Simulation summary

RPBE-D3//r2SCAN+rVV10 predicts that SiMe3Cl adsorbed on hydroxylated monoclinic HfO2(-111), with 2.3 terminal OH, 2.3 bridging OH and 2.3 H2O per nm² (0.76 intact molecules per nm²) (remark: not checked against measurements) has an E<sub>ads</sub> (negative for stable adsorption) of -0.56 eV.
RPBE-D3//r2SCAN+rVV10 predicts that Hf(MeCp)2Me(OMe) adsorbed on Si(100)-(2×1), with one OH and one H on each dimer, and every OH on the same side of the row (coverage 0.42 per nm², intact) (remark: not checked against measurements) has an E<sub>ads</sub> (negative for stable adsorption) of -0.84 eV.
HSE06-D3//r2SCAN+rVV10 predicts that H2S adsorbed on α-quartz SiO2(10-10) with 7.6 vicinal silanols per nm² (0.76 intact molecules per nm²) (remark: the same calculation in r2SCAN+rVV10 missed its lab check) has an E<sub>ads</sub> (negative for stable adsorption) of -0.40 eV.
rev-vdW-DF2 gives the cyclo[CH<sub>2</sub>CH<sub>2</sub>CH<sub>2</sub>CH<sub>2</sub>CH<sub>2</sub>] surface species on molybdenum (321) (remark: this method missed its lab check) an adsorption energy (negative values indicate binding) of -0.65 eV and an E<sub>f</sub> (vs. CH<sub>4</sub>(g), H<sub>2</sub>(g)) of 2.81 eV.
RPBE-D3//r2SCAN+rVV10 predicts that octafluorocyclobutane adsorbed on amorphous Al2O3 with 7.2 OH per nm² (0.90 intact molecules per nm²) (remark: not checked against measurements; one small patch, and a learned potential made the glass; the surface is metastable, as it has a lower form; a bond of the surface opens) has an E<sub>ads</sub> (negative for stable adsorption) of -0.44 eV.
HSE06-D3//r2SCAN+rVV10 predicts that NiCp2 adsorbed on β-Si3N4(0001) with 6.0 NH2 and 6.0 NH per nm² (coverage 0.67 per nm², intact) (remark: not checked against measurements) has an E<sub>ads</sub> (negative for stable adsorption) of -0.56 eV.
ωB97M-V//r2SCAN+rVV10 predicts that W(NtBu)2(NMe2)2 adsorbed on a free monolayer of h-BN (0.74 intact molecules per nm²) (remark: not checked against measurements) has an E<sub>ads</sub> (negative for stable adsorption) of -0.94 eV.
RPBE-D3//r2SCAN+rVV10 predicts that acetone adsorbed on hydroxylated monoclinic ZrO2(-111), with 4.5 bridging OH per nm² (coverage 0.75 per nm², intact) (remark: not checked against measurements; a bond of the surface opens) has an E<sub>ads</sub> (negative for stable adsorption) of -0.96 eV.
optB88-vdW//rev-vdW-DF2 gives NH3 adsorbed on Ru(0001) precovered with 1.3 dmpd per nm² (1.59 nm² cell, dmpd: 2,4-dimethylpentadienyl) (remark: the same calculation in rev-vdW-DF2 missed its lab check on clean surfaces) an adsorption energy (negative values indicate binding) of -0.87 eV.
RPBE//rev-vdW-DF2 predicts that Al(CH<sub>3</sub>)F<sub>2</sub> on the (211) surface of rhodium (remark: the same calculation in rev-vdW-DF2 missed its lab check; some starts fell apart, so it may be short-lived) has an adsorption energy (negative values indicate binding) of -1.04 eV and an E<sub>form</sub> using solid Al and CH<sub>4</sub>, HF and H<sub>2</sub> gases as references of -2.91 eV.
rev-vdW-DF2//r2SCAN+rVV10 gives In(NMe2)3 adsorbed on hydroxylated wurtzite ZnO(10-10), with 3.0 terminal OH, 3.0 bridging OH and 3.0 H2O per nm² (0.75 intact molecules per nm²) (remark: not checked against measurements; counts from the monomer, though the vapour can be largely dimers; at best metastable, as a reacted form is lower in r2SCAN+rVV10; a bond of the surface opens) an E<sub>ads</sub> (negative for stable adsorption) of -1.55 eV.
optB88-vdW//rev-vdW-DF2 predicts that SiBr<sub>3</sub>Cl on a tetragonal MoSi<sub>2</sub>(110) surface terminated by both Mo and Si atoms (remark: the same calculation in rev-vdW-DF2 missed its lab check) has an adsorption energy (negative values indicate binding) of -2.51 eV and a formation energy with HCl(g), SiH<sub>4</sub>(g), HBr(g) and H<sub>2</sub>(g) as reference species of -5.63 eV.
RPBE-D3//r2SCAN+rVV10 gives C<sub>2</sub>H<sub>4</sub> adsorbed on a clean amorphous InGaZnO<sub>4</sub> surface (0.86 intact molecules per nm²) (remark: not checked against measurements; one small patch, and a learned potential made the glass; a bond of the surface opens) an E<sub>ads</sub> (negative for stable adsorption) of -1.04 eV.
optB88-vdW//rev-vdW-DF2 predicts that Al(Me-amd)Cl2 adsorbed on Al-terminated RuAl(100) (Me-amd: N,N'-dimethylacetamidinate) (remark: the same calculation in rev-vdW-DF2 missed its lab check) has an adsorption energy (negative values indicate binding) of -2.45 eV and a ΔE<sub>f</sub> (vs. Al(s), CH<sub>4</sub>(g), NH<sub>3</sub>(g), HCl(g), H<sub>2</sub>(g)) of -1.86 eV.
vdW-DF2 predicts that (3-aminopropyl)triethoxysilane adsorbed on TiN(111), with a full layer of NH in the places of the next N (0.68 intact molecules per nm²) (remark: not checked against measurements; an idealized termination) has an E<sub>ads</sub> (negative for stable adsorption) of -0.86 eV.
HSE06-D3//r2SCAN+rVV10 gives trisilylamine adsorbed on hydroxylated anatase TiO2(001), with 4.7 terminal OH per nm² (coverage 0.78 per nm², intact) (remark: not checked against measurements; the real surface's reconstruction is left out) an E<sub>ads</sub> (negative for stable adsorption) of -1.00 eV.